Simulation summary

DFT (r2SCAN) predicts that PdGa₂F₆ in Fm3̄m, #225 has a m_e* of 1.53 m_e.
DFT-PBEsol predicts that Cs₂Li₂HfSe₄ in C222, #21 has a m_e* of 0.88 m_e.
HSEsol predicts that ordered MgS₀.₂₅Se₀.₂₅Te₀.₅ in Cm, #8 has a m_e* of 0.22 m_e.
DFT (r2SCAN) gives LiBaAs in P6₃/mmc, #194 (remark: doubtful) a m_e* of 0.27 m_e.
OFR2 gives CuAgBi₂O₄ in C2/m, #12 a m_e* of 0.35 m_e.
DFT (r2SCAN) predicts that LiAgPb₂Cl₆ in R3, #146 has a m_e* of 1.41 m_e.
DFT-PBEsol predicts that Cu₄TiTe₄ in I4̄2m, #121 has a m_e* of 0.80 m_e.
DFT-PBEsol gives ordered MgS₀.₂Se₀.₆Te₀.₂ in R3m, #160 a m_e* of 0.20 m_e.
mTASK gives CaPbN₂ in I4̄2d, #122 a m_e* of 0.45 m_e.
DFT (r2SCAN) predicts that ordered Hf₀.₅Ti₁.₅SnC₃ in P3m1, #156 (remark: doubtful) has a m_e* of 1.04 m_e.
v2-sregTM predicts that ordered AuBS₀.₅TeSe₀.₅ in C2, #5 has a m_e* of 0.25 m_e.
vdW-DF3-opt2 predicts that NaAgGa₂S₄ in I4̄, #82 has a m_e* of 0.19 m_e.
TASK predicts that ZnCN2 in R-3m has a m_e* of 0.68 m_e.
DFT (LDA) predicts that Zn₂TiGeO₆ in R3, #146 has a m_e* of 1.63 m_e.
DFT-PBEsol predicts that ordered MgGe₀.₅Si₀.₅As₂ in I4̄, #82 (remark: doubtful) has a m_e* of 0.11 m_e.
AM05 predicts that CdBe₄S₂Se₃ in Imm2, #44 has a m_e* of 0.43 m_e.
DFT (r2SCAN) gives Cs2TeI4 in I4/mmm a m_e* of 0.59 m_e.
PBEsol+U gives Li₂BaHfO₄ in I4̄2m, #121 a m_e* of 0.55 m_e.
WC predicts that ordered Ba₀.₅Sr₀.₅Se₀.₅Te₀.₅ in R3m, #160 has a m_e* of 0.33 m_e.
TASK predicts that MgPO₃ in R3̄, #148 has a m_e* of 0.86 m_e.
r2SCAN+SOC predicts that CaSn₂S₃ in P3̄m1, #164 has a m_e* of 0.23 m_e.
DFT (r2SCAN) gives Pb₆HgSe₃Te₄ in R3m, #160 a m_e* of 0.66 m_e.
mBEEF gives Rb₂NbSeI₂Br₃ in Fmm2, #42 (remark: doubtful) a m_e* of 1.66 m_e.
DFT (r2SCAN) predicts that CsLaSeTe in R3m, #160 has a m_e* of 0.58 m_e.
GFN1-xTB (tight binding) predicts that B₃N₂P in I4̄m2, #119 has a m_e* of 1.35 m_e.
DFT (r2SCAN) predicts that BaSiTe₃ in C2/m, #12 (remark: doubtful: two programs disagree under PBEsol) has a m_e* of 0.70 m_e.
vdW-DF-cx predicts that Li₅VO₅ in C2/m, #12 (remark: doubtful) has a m_e* of 1.28 m_e.
rVV10 gives Li₂ThSnSe₄ in P2/m, #10 a m_e* of 0.78 m_e.
hybrid DFT (HSE06) gives BaMgAsBr in P4/nmm, #129 a m_e* of 0.31 m_e.
rev-vdW-DF2 gives ordered Rb₀.₂₅K₀.₅Na₀.₂₅Cl in P2/m, #10 a m_e* of 0.43 m_e.
DFT-PBEsol gives Mg₂Cd₃ZnS₆ in C222, #21 a m_e* of 0.18 m_e.
LAK predicts that Lu2S2Te in Immm has a m_e* of 0.36 m_e.